First-principles data

According to r2SCAN+rVV10, KLaSn2O6 (P4/mmm) (+1% biaxial strain in the (110) plane) has a strain energy per atom of 2.723 meV/atom and a half-trace of the in-plane stress tensor (compression negative) of 3.238 GPa.
At the SevenNet-l3i5 (machine-learned potential) level, CuAgNaF4 (Pc, No. 7) (+2.25% [010]/[001] shear strain) shows a strain energy per atom of 0.264 meV/atom and a shearing stress (τ) of 0.276 GPa.
At the GGA-PBEsol level, matlockite (PbFCl) ([001] axis strained by -4.5%, remaining dimensions unchanged) shows a strain energy per atom of 10.46 meV/atom and a uniaxial tensile stress (negative in compression) of -4.043 GPa.
According to PET-MAD-S 1.6 (machine-learned potential), SrAl2Si2 (P-3m1) (-1.5% biaxial strain in the (0001) plane) has a strain energy per atom of 4.573 meV/atom and a half-trace of the in-plane stress tensor (compression negative) of -2.187 GPa.
According to MACE-MPA-0 (machine-learned potential), GaP (gallium(III) phosphide) (R-3m, No. 166) (biaxially strained by +2.4% in the (0001) plane) has a strain energy per atom of 12.22 meV/atom and a half-trace of the in-plane stress tensor (compression negative) of 3.596 GPa.
According to PET-OMat-S (machine-learned potential), TiSi2C3 (I-4m2, No. 119) (biaxially strained by -2% in the (001) plane) has a strain energy per atom of 9.574 meV/atom and a half-trace of the in-plane stress tensor (compression negative) of -6.921 GPa.
According to MACE-MPA-0 (machine-learned potential), Ni5Fe3Mn2 (P2/m, No. 10) (biaxially strained by -1.5% in the (001) plane) has a strain energy per atom of 4.464 meV/atom and a half-trace of the in-plane stress tensor (compression negative) of -4.199 GPa.
At the PBE+D3(BJ) level, ordered BiTe0.5Se0.5 (P3m1, No. 156) (uniaxially strained by -4.5% along [1-100]) shows a strain energy per atom of 10.16 meV/atom and a uniaxial tensile stress (negative in compression) of -2.090 GPa.